Calculated properties

a-SiO2 with a surface OH coverage of 4.1 per nm², reaction [C4H9O3P]H* + Ru(EtCp)(dmpd) → [C4H9O3P]Ru(EtCp)* + Hdmpd (Ru(EtCp)(dmpd) = (2,4-dimethylpentadienyl)(ethylcyclopentadienyl)ruthenium) at a full inhibitor layer of butylphosphonic acid (bound by BuPO3H2 + OH* → PC4H10O3* + H2O; 3.4 per nm²), in-plane cell area 1.45 nm², pressure of the gas 10 Pa by transition-state theory on r2SCAN+rVV10 (remark: not checked against measurements; one patch of a glass that a learned potential made; the separated products may be too high; the slab has a lower form; with estimated vibrations) → log10 of the pre-exponential factor for product desorption in s⁻¹ at 250 °C 19.7, lg(k_des/s⁻¹) for gaseous product desorption, T = 250 °C 3.9